Relaxed structures from a DFT study of Ru(EtCp)(dmpd) adsorbed on Ru(10-15) precovered with 5.9 NH per nm²

They can include metastable forms and reference structures, such as a clean host or a free molecule. Learned potentials proposed many of the starting structures, and made any amorphous part.

A slab (C14H30N10Ru101), relaxed in rev-vdW-DF2 with the first 50 atoms held:
155
Lattice="14.2115 0 0 -6.4626 11.9131 0 0 0 30" pbc="T T F"
Ru 7.378 0.919 6
Ru 6.086 3.301 6
Ru 4.793 5.684 6
Ru 3.501 8.067 6
Ru 2.208 10.449 6
Ru 0.273 0.148 6.134
Ru -1.02 2.53 6.134
Ru -2.312 4.913 6.134
Ru -3.605 7.296 6.134
Ru -4.897 9.678 6.134
Ru 4.793 1.058 6.803
Ru 3.501 3.441 6.803
Ru 2.208 5.824 6.803
Ru 0.916 8.206 6.803
Ru -0.377 10.589 6.803
Ru 11.899 0.287 6.937
Ru 10.607 2.67 6.937
Ru 9.314 5.053 6.937
Ru 8.022 7.435 6.937
Ru 6.729 9.818 6.937
Ru 2.208 1.198 7.607
Ru 0.916 3.581 7.607
Ru -0.377 5.963 7.607
Ru -1.669 8.346 7.607
Ru -2.962 10.729 7.607
Ru 9.314 0.427 7.741
Ru 8.022 2.81 7.741
Ru 6.729 5.192 7.741
Ru 5.437 7.575 7.741
Ru 4.144 9.957 7.741
Ru -0.377 1.338 8.411
Ru -1.669 3.72 8.411
Ru -2.962 6.103 8.411
Ru -4.254 8.485 8.411
Ru -5.547 10.868 8.411
Ru 6.729 0.567 8.544
Ru 5.437 2.949 8.544
Ru 4.144 5.332 8.544
Ru 2.852 7.714 8.544
Ru 1.559 10.097 8.544
Ru 11.25 1.477 9.214
Ru 9.957 3.86 9.214
Ru 8.665 6.242 9.214
Ru 7.372 8.625 9.214
Ru 6.08 11.008 9.214
Ru 4.144 0.706 9.348
Ru 2.852 3.089 9.348
Ru 1.559 5.471 9.348
Ru 0.267 7.854 9.348
Ru -1.026 10.237 9.348
Ru 8.67 1.631 9.986
Ru 7.395 3.995 10.009
Ru 6.093 6.399 10.008
Ru 4.786 8.77 9.981
Ru 3.503 11.144 10.02
Ru 1.564 0.831 10.095
Ru 0.26 3.226 10.104
Ru -1.033 5.625 10.101
Ru -2.332 7.991 10.124
Ru -3.611 10.378 10.131
Ru 6.08 1.768 10.791
Ru 4.765 4.131 10.792
Ru 3.49 6.522 10.801
Ru 2.185 8.882 10.803
Ru 0.881 11.284 10.799
Ru 10.607 5.726 10.946
Ru 9.292 8.127 10.927
Ru 8.017 10.528 10.924
Ru 13.206 0.977 10.966
Ru 11.893 3.371 10.962
Ru 2.171 4.263 11.543
Ru 3.466 1.893 11.613
Ru 0.894 6.65 11.614
Ru -0.442 9.014 11.568
Ru -1.691 11.413 11.605
Ru 7.968 5.862 11.714
Ru 9.291 3.549 11.78
Ru 6.711 8.232 11.764
Ru 10.614 1.124 11.851
Ru 5.461 10.662 11.876
Ru -1.674 6.789 12.32
Ru 0.935 2.096 12.375
Ru -0.382 4.378 12.371
Ru 5.458 6.012 12.437
Ru -2.996 9.191 12.351
Ru -4.291 11.536 12.381
Ru 6.625 3.715 12.547
Ru 2.792 10.765 12.493
Ru 7.943 1.216 12.624
Ru 4.025 8.33 12.652
Ru 9.985 6.981 13.107
Ru 8.768 9.339 13.127
N 9.575 2.194 13.213
Ru 12.742 2.219 13.214
Ru 11.355 4.657 13.19
N 5.74 9.177 13.232
Ru 4.182 3.781 13.309
Ru 2.84 6.203 13.328
Ru 1.581 8.543 13.342
Ru 0.279 10.967 13.321
N 4.371 11.626 13.259
Ru 7.527 11.799 13.266
Ru 5.538 1.502 13.352
N 0.156 3.196 13.916
H 9.877 2.308 14.187
H 5.999 9.38 14.204
H 4.785 11.849 14.187
N 7.069 0.701 14.39
N 5.785 3.23 14.361
N 3.131 7.867 14.423
N 12.952 0.795 14.638
N 3.334 4.881 14.665
N 0.756 9.672 14.698
H 0.559 3.388 14.842
H 4.515 0.063 14.882
H 2.362 1.725 14.931
H 8.201 5.2 14.984
H 7.005 6.488 15.039
Ru -4.561 10.748 14.969
C 9.023 7.236 15.093
C 8.494 8.636 15.115
C -3.767 7.074 15.231
H 7.39 0.901 15.345
H 6.093 3.369 15.331
C 10.857 4.524 15.295
C -2.937 5.888 15.329
H -1.091 7.058 15.262
H 9.798 4.275 15.394
C 7.99 6.181 15.428
H -3.215 8.007 15.398
H 3.45 8.039 15.384
H 7.425 8.673 15.371
C -2.811 11.897 15.545
C 2.499 0.845 15.555
H 13.35 1.021 15.558
H 3.795 5.128 15.553
H -0.846 5.323 15.561
H 1.25 9.941 15.562
H 11.538 3.799 15.756
C -1.512 6.172 15.764
H 9.021 9.22 15.951
H -1.436 9.488 16.031
H 7.909 6.07 16.527
C -2.968 10.883 16.545
C 1.608 0.354 16.569
H 0.656 0.786 16.864
H -1.503 6.372 16.853
C -1.941 9.867 16.935
C -4.242 11.123 17.162
H -2.431 9.01 17.426
H -0.364 11.305 17.379
H -4.687 10.501 17.939
C -0.884 10.469 17.873
H -0.134 9.713 18.147
H -1.338 10.855 18.798

A slab (C14H30N10Ru101), relaxed in rev-vdW-DF2 with the first 50 atoms held:
155
Lattice="14.2115 0 0 -6.4626 11.9131 0 0 0 30" pbc="T T F"
Ru 7.378 0.919 6
Ru 6.086 3.301 6
Ru 4.793 5.684 6
Ru 3.501 8.067 6
Ru 2.208 10.449 6
Ru 0.273 0.148 6.134
Ru -1.02 2.53 6.134
Ru -2.312 4.913 6.134
Ru -3.605 7.296 6.134
Ru -4.897 9.678 6.134
Ru 4.793 1.058 6.803
Ru 3.501 3.441 6.803
Ru 2.208 5.824 6.803
Ru 0.916 8.206 6.803
Ru -0.377 10.589 6.803
Ru 11.899 0.287 6.937
Ru 10.607 2.67 6.937
Ru 9.314 5.053 6.937
Ru 8.022 7.435 6.937
Ru 6.729 9.818 6.937
Ru 2.208 1.198 7.607
Ru 0.916 3.581 7.607
Ru -0.377 5.963 7.607
Ru -1.669 8.346 7.607
Ru -2.962 10.729 7.607
Ru 9.314 0.427 7.741
Ru 8.022 2.81 7.741
Ru 6.729 5.192 7.741
Ru 5.437 7.575 7.741
Ru 4.144 9.957 7.741
Ru -0.377 1.338 8.411
Ru -1.669 3.72 8.411
Ru -2.962 6.103 8.411
Ru -4.254 8.485 8.411
Ru -5.547 10.868 8.411
Ru 6.729 0.567 8.544
Ru 5.437 2.949 8.544
Ru 4.144 5.332 8.544
Ru 2.852 7.714 8.544
Ru 1.559 10.097 8.544
Ru 11.25 1.477 9.214
Ru 9.957 3.86 9.214
Ru 8.665 6.242 9.214
Ru 7.372 8.625 9.214
Ru 6.08 11.008 9.214
Ru 4.144 0.706 9.348
Ru 2.852 3.089 9.348
Ru 1.559 5.471 9.348
Ru 0.267 7.854 9.348
Ru -1.026 10.237 9.348
Ru 8.666 1.604 10.02
Ru 7.391 4.012 10.016
Ru 6.079 6.371 9.999
Ru 4.799 8.779 10.033
Ru 3.489 11.145 10.026
Ru 1.557 0.855 10.126
Ru 0.268 3.22 10.129
Ru -0.999 5.622 10.124
Ru -2.315 8.004 10.132
Ru -3.604 10.367 10.13
Ru 6.089 1.757 10.749
Ru 4.762 4.117 10.794
Ru 3.497 6.502 10.784
Ru 2.18 8.913 10.81
Ru 0.907 11.286 10.774
Ru 13.195 0.983 10.933
Ru 11.896 3.362 10.918
Ru 10.575 5.737 10.942
Ru 9.304 8.146 10.928
Ru 7.985 10.501 10.934
Ru 3.446 1.899 11.616
Ru 2.163 4.231 11.584
Ru 0.876 6.662 11.649
Ru -0.409 9.01 11.622
Ru -1.737 11.397 11.581
Ru 9.314 3.509 11.784
Ru 8.057 5.857 11.788
Ru 6.709 8.296 11.834
Ru 5.437 10.63 11.835
Ru 10.614 1.162 11.856
Ru -1.619 6.824 12.35
Ru -4.257 11.566 12.312
Ru 1.002 2.068 12.351
Ru -0.311 4.461 12.38
Ru -2.884 9.253 12.374
Ru 7.856 1.23 12.531
Ru 6.642 3.544 12.495
Ru 5.393 5.953 12.508
Ru 4 8.31 12.517
Ru 2.698 10.769 12.545
Ru 5.371 1.417 13.207
N 7.011 6.817 13.204
Ru 10.052 6.961 13.191
Ru 8.679 9.411 13.194
N 4.324 11.602 13.221
Ru 7.451 11.685 13.202
Ru 12.616 2.261 13.256
N 10.443 2.638 13.321
Ru 11.316 4.573 13.279
Ru 2.868 6.178 13.329
Ru 0.165 10.885 13.288
Ru 4.249 3.789 13.378
N 6.683 9.796 13.421
Ru 1.646 8.615 13.499
N -3.894 8.767 14.049
N 0.09 1.501 14.05
N -2.51 6.343 14.094
H 9.941 2.36 14.175
N -1.165 3.994 14.154
H 7.325 7.036 14.16
H 4.678 11.776 14.174
N 3.312 7.848 14.348
H 6.154 9.508 14.254
N 3.385 4.884 14.696
H 4.353 0.941 14.803
H 0.512 1.764 14.948
H 8.753 4.723 14.862
Ru 6.616 2.654 14.956
H -2.12 6.496 15.033
H -0.529 8.278 14.973
H -3.514 8.965 14.978
H -0.792 4.206 15.088
H 3.69 7.963 15.293
C 0.493 8.313 15.348
C -0.692 11.359 15.338
C 5.38 0.904 15.363
H -2.777 10.804 15.364
C 0.66 10.904 15.386
H 1.42 11.684 15.524
C 8.113 4.198 15.572
H 3.828 5.147 15.589
H 6.247 5.451 15.607
C 1.154 9.539 15.633
H -1.681 9.446 15.79
H 0.833 7.412 15.867
C -1.838 10.526 15.868
C 6.79 4.579 15.963
H 9.372 2.436 16.203
H 3.171 10.122 16.233
H 4.962 1.196 16.349
C 8.431 2.982 16.259
C 2.318 9.531 16.605
H 2.657 8.515 16.849
C 6.304 3.605 16.907
H -1.962 10.764 16.943
C 7.33 2.617 17.098
H 5.337 3.622 17.408
H 1.988 9.997 17.551
H 7.963 0.676 17.717
H 6.295 1.063 18.148
C 7.311 1.486 18.079
H 8.794 2.342 19.436
C 7.771 1.941 19.472
H 7.115 2.733 19.863
H 7.756 1.102 20.183

A slab (H10N10Ru100), relaxed in rev-vdW-DF2 with the first 50 atoms held:
120
Lattice="14.2115 0 0 -6.4626 11.9131 0 0 0 30" pbc="T T F"
Ru 7.378 0.919 6
Ru 6.086 3.301 6
Ru 4.793 5.684 6
Ru 3.501 8.067 6
Ru 2.208 10.449 6
Ru 0.273 0.148 6.134
Ru -1.02 2.53 6.134
Ru -2.312 4.913 6.134
Ru -3.605 7.296 6.134
Ru -4.897 9.678 6.134
Ru 4.793 1.058 6.803
Ru 3.501 3.441 6.803
Ru 2.208 5.824 6.803
Ru 0.916 8.206 6.803
Ru -0.377 10.589 6.803
Ru 11.899 0.287 6.937
Ru 10.607 2.67 6.937
Ru 9.314 5.053 6.937
Ru 8.022 7.435 6.937
Ru 6.729 9.818 6.937
Ru 2.208 1.198 7.607
Ru 0.916 3.581 7.607
Ru -0.377 5.963 7.607
Ru -1.669 8.346 7.607
Ru -2.962 10.729 7.607
Ru 9.314 0.427 7.741
Ru 8.022 2.81 7.741
Ru 6.729 5.192 7.741
Ru 5.437 7.575 7.741
Ru 4.144 9.957 7.741
Ru -0.377 1.338 8.411
Ru -1.669 3.72 8.411
Ru -2.962 6.103 8.411
Ru -4.254 8.485 8.411
Ru -5.547 10.868 8.411
Ru 6.729 0.567 8.544
Ru 5.437 2.949 8.544
Ru 4.144 5.332 8.544
Ru 2.852 7.714 8.544
Ru 1.559 10.097 8.544
Ru 11.25 1.477 9.214
Ru 9.957 3.86 9.214
Ru 8.665 6.242 9.214
Ru 7.372 8.625 9.214
Ru 6.08 11.008 9.214
Ru 4.144 0.706 9.348
Ru 2.852 3.089 9.348
Ru 1.559 5.471 9.348
Ru 0.267 7.854 9.348
Ru -1.026 10.237 9.348
Ru 8.673 1.609 10.002
Ru 7.396 4.012 10.031
Ru 6.076 6.372 10.002
Ru 4.798 8.777 10.043
Ru 3.494 11.145 10.011
Ru 1.559 0.858 10.123
Ru 0.27 3.221 10.125
Ru -1.012 5.622 10.124
Ru -2.321 7.996 10.132
Ru -3.592 10.372 10.13
Ru 6.076 1.761 10.78
Ru 4.771 4.122 10.795
Ru 3.493 6.507 10.799
Ru 2.193 8.911 10.781
Ru 0.913 11.29 10.789
Ru 13.196 0.982 10.933
Ru 11.894 3.362 10.923
Ru 10.575 5.74 10.946
Ru 9.305 8.147 10.929
Ru 7.983 10.503 10.935
Ru 3.466 1.879 11.633
Ru 2.165 4.243 11.578
Ru 0.883 6.627 11.622
Ru -0.44 9.028 11.607
Ru -1.714 11.42 11.628
Ru 10.609 1.168 11.849
Ru 9.315 3.512 11.794
Ru 8.061 5.86 11.792
Ru 6.704 8.293 11.84
Ru 5.446 10.63 11.824
Ru 1.013 2.075 12.349
Ru -4.249 11.569 12.311
Ru -0.322 4.457 12.374
Ru -1.593 6.845 12.367
Ru -2.887 9.259 12.374
Ru 7.876 1.237 12.485
Ru 6.631 3.565 12.501
Ru 5.377 5.956 12.517
Ru 3.986 8.322 12.561
Ru 2.66 10.734 12.588
Ru 5.443 1.416 13.228
N 7.007 6.805 13.204
Ru 10.058 6.995 13.2
Ru 8.685 9.409 13.19
Ru 0.254 10.938 13.229
N 4.308 11.587 13.186
Ru 7.453 11.687 13.2
Ru 12.613 2.263 13.253
N 10.446 2.637 13.336
Ru 4.2 3.759 13.321
Ru 11.314 4.573 13.28
Ru 2.858 6.208 13.348
Ru 1.551 8.523 13.258
N 6.689 9.8 13.42
N 0.091 1.504 14.038
N -2.516 6.342 14.084
N -3.874 8.809 14.068
H 9.983 2.374 14.215
N -1.167 3.995 14.155
H 7.297 6.987 14.173
H 4.62 11.741 14.155
H 6.164 9.512 14.255
N 3.121 7.938 14.383
N 3.392 4.854 14.658
H 0.518 1.764 14.934
H -2.102 6.521 15.007
H -3.469 9.043 14.981
H -0.8 4.202 15.093
H 3.426 8.13 15.342
H 3.761 5.039 15.601
